r²SCAN+rVV10 gives the band of the bend of SiH bonded to three Si (2 modes per cell) at the reacting site before the step Si-H* + B2H6 → Si-B2H5* + H2 on Si(100)-(2×1), with one H on each dimer atom (1.2 nm² cell) a harmonic wavenumber (intensity-weighted mean) of 619 cm-1 and a harmonic wavenumber with D in place of H of 458 cm-1.

DFT-PBEsol gives the band of the Si-O stretch of OH bonded to Si (mixed with the motion of the slab's own bonds; bend of OH bonded to Si; 2 modes per cell) at the reacting site before the step O-SiMe3* + ZnEt2 → O-ZnEt* + SiMe3Et (earlier: SiMe3(NMe2) binds at O-H and loses NMe2 as HNMe2) on α-cristobalite SiO2(101) with 4.9 single silanols per nm² (1.6 nm² cell) (remark: such values missed their lab check in r2SCAN+rVV10) a harmonic wavenumber (intensity-weighted mean) of 954 cm-1.